First-principles data

Within transition-state theory on HSE06-D3(BJ)//r2SCAN+rVV10, the reaction Si3H8(g) + H* → Si2H5* + SiH4(g) (exchange with a surface group; the molecule's Si atom gives one of its own H atoms to the leaving group, and takes the surface's) at a surface Si atom at a step's edge on H/Si(001)-(2×1) with unrebonded SB-type steps (lateral cell area of 4.73 nm²) (remark: not checked against measurements) is found to have a common logarithm of the barrier-crossing frequency per free site, in s⁻¹, from the gas at 1 Torr and 400 °C of -6.8, a common logarithm of the barrier-crossing frequency per free site, in s⁻¹, from the gas at 1 Torr and 600 °C of -4.9, a common logarithm of the barrier-crossing frequency per free site, in s⁻¹, from the gas at 1 Torr and 800 °C of -3.6, a common logarithm of the barrier-crossing frequency per free site, in s⁻¹, from the gas at 1 Torr and 1000 °C of -2.7, a log10 k_ads→TS (k in s⁻¹) at 400 °C of 0.5 and a log10 k_ads→TS (k in s⁻¹) at 600 °C of 3.2.